DFT (PBE) predicts that Pd2BC2 in No. 139 has a formation energy of 0.76 eV/atom.

DFT (PBEsol) gives IrLaSi3 (100) in No. 107 (8.6 Å film) a work function of 4.10 eV.

DFT (PBE) gives 2H-silicon carbide (10-10) (13.4 Å film, hydrogen-capped) an ionization energy of 4.93 eV.

DFT-LDA predicts that an isolated sheet of Pt3SSe5 has a computed widest gap near the Fermi level of 1.446 eV and a computed gap between filled and empty levels of 1.446 eV.

DFT (PBE) gives ordered ZnS0.6Se0.4 in No. 8 a lattice constant a of 13.04 Å, a lattice constant b of 3.933 Å, a lattice constant c of 9.637 Å and a β of the conventional cell of 119.5 °.

MACE-MPA-0 (machine-learned potential) gives an isolated sheet of β-magnesium dichloride (1 layer) (remark: doubtful: it includes the strain energy of another functional's geometry) a formation energy of -1.98 eV/atom.

PBE+D3(BJ) predicts that ordered In0.25Ga0.75Te in No. 156 has a lattice constant a of 4.135 Å and a lattice constant c of 16.73 Å.

rev-vdW-DF2 predicts that a substitutional vanadium impurity at the tungsten site in ordered W0.5Mo0.5O3 in No. 6 (1 in 4) has a substitution energy of 1.43 eV.

DFT (PBEsol) predicts that Sc2YN3 (010) in No. 71 (4.6 Å film) has a computed smallest direct gap of 0.418 eV.

MACE-MPA-0 (machine-learned potential) gives AlVC2 in P3m1 an elastic constant C44 of 62.29 GPa.

HSE06@PBE gives an isolated sheet of orthorhombic tin(II) sulfide in No. 62 (2 layers) an ionization energy of 4.80 eV. Experiment gives SnS (Pnma) an ionisation energy of 4.71 eV (single crystal, 300 K, XPS).

DFT (PBEsol) predicts that a substitutional antimony impurity at the lead site (Sb_Pb) (site 1 of 2) in SnPb4Se5 in No. 166 (8.33% Sb) has a computed gap between filled and empty levels of 0.000 eV.

DFT (PBE) predicts that Zr3ScSi4 in No. 44 has a lattice constant a of 3.799 Å, a lattice constant b of 7.500 Å, a lattice constant c of 9.963 Å, a density of 5.042 g/cm³, a mean distance to the nearest neighbour of 2.599 Å and a mean distance from Sc to its 7 nearest neighbours of 2.801 Å.

PW91 predicts that the (010) surface of WP2 in Cmc21 (11.1 Å film) has a density of states within about 0.2 eV of the Fermi level of 0.369 states/eV per atom.

HSE06@PBE gives ordered Sn0.5Si0.5O2 (010) in No. 65 (9.7 Å film) a computed smallest direct gap of 3.133 eV.

DFT-LDA predicts that the (11-20) surface of CrSi in P63/mmc (6.2 Å film) (remark: doubtful) has a density of states within about 0.2 eV of the Fermi level of 0.933 states/eV per atom.

r2SCAN meta-GGA predicts that Al3Ga2In3P7N in No. 8 (remark: doubtful: it includes the strain energy of another functional's geometry) has an energy of mixing from In3Ga2Al3P8 and In3Ga2Al3N8 in the Cm structure of 91.25 meV/atom.

PET-OMat-S (machine-learned potential) gives ordered Cd0.2Zn0.8Se in No. 160 a volume of 24.8 Å³/atom.

DFT (PBE) predicts that wurtzite Si0.5Ge0.5 in No. 186 has a lattice constant a of 3.943 Å, a lattice constant c of 6.511 Å, a density of 3.815 g/cm³, a mean distance to the nearest neighbour of 2.419 Å and a shortest distance between two atoms other than H of 2.419 Å.

DFT (PBEsol) predicts that CdPt2CaSr (010) in No. 44 (5.8 Å film) has a mean distance to the nearest neighbour of 2.727 Å, a distance between the film's outermost nuclei of 4.788 Å and a shortest distance between two atoms of 2.531 Å.

revPBE+D3(BJ) predicts that orthorhombic zinc germanium nitride (100) in No. 33 (13.6 Å film) has an electron affinity of 4.25 eV.

r2SCAN meta-GGA predicts that a neutral Ti vacancy (site 1 of 2) in Ba2SrTi3O9 in Pm (30-atom cell) has a net spin moment of the cell of 3.999 μB and a largest spin moment on one atom of 0.561 μB.

rev-vdW-DF2 predicts that ordered W0.6Mo0.4 (001) in No. 12 (5.0 Å film) has a computed band gap of 0.00 eV.

r2SCAN meta-GGA gives an isolated sheet of ReWS3Te in No. 11 (1 layer) a density of states within about 0.2 eV of the Fermi level of 0.422 states/eV per atom.